Calculated properties

a-InGaZnO4 model prepared by cooling at 3 K/ps, In atom (neighbours O at 2.09, 2.11, 2.13, 2.18 and 2.23 Å; nearest metal Zn at 2.97 Å; 2.16 Å from the defect) at an O vacancy holding one H (charge 0; as H on metal; the missing O was bonded to 3 In; nearest metals In at 2.1 Å, In at 2.1 Å, In at 2.2 Å, Zn at 2.9 Å and Ga at 3.5 Å) / HSE06 on r²SCAN geometries (remark: not checked against measurements; a learned potential made the glass; it may ionize in a larger cell; this method's Ga and In couplings were 30 to 70% too small in two measured radicals; the isotropic part lacks core polarization; this form is never the stable one in HSE06) / isotropic ¹¹⁵In hyperfine coupling: 900 MHz / principal ¹¹⁵In hyperfine value (smallest in size): 866 MHz / principal ¹¹⁵In hyperfine value (middle in size): 867 MHz / principal ¹¹⁵In hyperfine value (largest in size): 967 MHz